Calculated properties

* AgSeO3 (C2/m): DFT-HSE06 theoretical energy band gap of an isolated layer 1.59 eV
* Tb2S2IBr (Pmm2): r2SCAN+rVV10 cell volume per atom 31.7 Å^3/atom
* Pb4ZrTi3O12 (I4mm), (100) surface plane, Pb4O4 termination above ZrTi3O8, from the bulk band edges: DFT-HSE06 CBM depth below vacuum 1.88 eV
* beta-Bi2O3, (110) surface plane, O termination above Bi: DFT-r2SCAN surface energy γ 0.33 J m⁻²
* Ba2SrWO6 (C2/m), (11-1) surface, ending in O over 2 Ba, from the bulk band edges: DFT-r2SCAN IP 4.30 eV
* Li3DySb2 (P-3m1), (01-11) surface plane, Li termination above Sb: DFT-r2SCAN WF 3.78 eV
* α-Y2TiO5: r2SCAN with HSE06 band edges (remark: only lower bounds) p-type pinning energy E_pin(p) − E_VBM 1.34 eV, n-type doping limit below the CBM -0.01 eV
* kotoite (Mg3(BO3)2), F-for-O substitution (F_{O}), Wyckoff site 8h, x = 0.2, y = 0.7, z = 0.36, growth conditions giving the lowest defect formation energy: r2SCAN with HSE06 band edges formation energy for EF in the middle of the band gap 1.24 eV
* NiTa2O6 (P42/mnm): r2SCAN+U E_hull 0.0 meV/atom, theoretical density 8.41 g cm⁻³, E_form (SOC) -2.791 eV atom⁻¹
* Ca2CoRu3B4 (P-4m2), neutral B-site vacancy (V_{B}), 2g position, fractional coordinates 0, 0.5, 0.94, B-rich chemical potential: DFT-r2SCAN unrelaxed E_form 2.44 eV
* BaLaAgSe2S (Cmcm), N-for-Se substitution (N_{Se}), Δμ at the growth limit of lowest defect ΔHf: r2SCAN+rVV10 with HSE06 band edges (remark: further charges may be stable) formation energy at the VBM for charge state +1 4.25 eV, formation energy at the VBM for charge state 0 3.95 eV, formation energy at the VBM for charge state -1 4.65 eV
* CuScHfS4 (Imma), F-for-S substitution (F_{S}), 8i site, fractional coordinates 0.24, 0.25, 0.01, growth regime where this defect forms most readily: r2SCAN with HSE06 band edges (remark: further charges may be stable) formation energy for EF in the middle of the band gap 0.36 eV
* InP, N_{i} migration, zinc-blende, charge state +1, unpaired electrons: 2: DFT-HSE06 (remark: If the spin changes on the way, to 0 unpaired electrons, the barrier in r2SCAN could be as low as 1.08 eV; If the spin changes on the way, to 0 unpaired electrons, the barrier in HSE06 could be as low as 1.18 eV) activation energy for 3D migration 1.66 eV
* GeSi2As3 (C2/m), C-for-As substitution (C_{As}), 4i site, fractional coordinates 0.33, 0, 0.33, growth regime where this defect forms most readily: r2SCAN+rVV10 with HSE06 band edges formation energy at the VBM for charge state 0 2.37 eV, formation energy at the VBM for charge state -1 2.63 eV
* CaMg3SiN4 (I41/a), Mg-on-Ca antisite defect (Mg_{Ca}), Δμ at the growth limit of lowest defect ΔHf: r2SCAN with HSE06 band edges formation energy for EF in the middle of the band gap 0.88 eV
* Mo5B2P (I4/mcm), (101) surface plane, a half-occupied layer of Mo termination above B: DFT-r2SCAN WF 4.38 eV
* AgTa2F12 (P-1), (001) surface plane, F termination above F and TaF: r2SCAN+rVV10 local magnetic moment of the topmost Ag atoms 0.62 μB
* SrCrO4 (I41/a), Cl on O's site, in the growth that favours it most: r2SCAN with HSE06 band edges (remark: further charges may be stable) formation energy at the VBM for charge state +1 -0.29 eV, formation energy at the VBM for charge state 0 1.86 eV
* LiNbO2 (R3m), F on O's site, site 3a at 0 0 0.42, in the growth that favours it most: r2SCAN with HSE06 band edges (remark: further charges may be stable) formation energy at the VBM for charge state +1 1.01 eV, formation energy at the VBM for charge state 0 2.33 eV, formation energy at the VBM for charge state -1 3.83 eV
* β-SnS, interstitial Sn (Sn_{i}): DD-RSH-CAM (remark: further charges may be stable; By its imaginary polar vibration the perfect crystal would distort at 0 K, and these numbers are for the undistorted form) ε(2+/1+) − Ev 0.42 eV, Ec − ε(2+/1+) 0.00 eV, ε(1+/0) − Ev 0.42 eV, Ec − ε(1+/0) 0.00 eV
* ordered CdTe0.875Se0.125 (F-43m), (110) surface plane, Cd4Te4 termination above Cd4Te3Se, from the bulk band edges: r2SCAN+rVV10 CBM depth below vacuum 4.58 eV
* Ba2CaPd3O6 (Fmmm), Pd vacancy, site 16n at 0.16 0 0.15: r2SCAN with HSE06 band edges (remark: further charges may be stable) emission FWHM at 300 K for electron capture in charge state -1 0.47 eV
* Ca3Cu2Zn2As4 (P-3m1), Al-for-Zn substitution (Al_{Zn}), Δμ at the growth limit of lowest defect ΔHf: r2SCAN with HSE06 band edges formation energy for EF in the middle of the band gap 0.81 eV
* ordered Hf0.5Zr0.5N (P63/mmc): DFT-r2SCAN NN Hf–N separation 2.22 angstrom, NN Zr–N separation 2.35 angstrom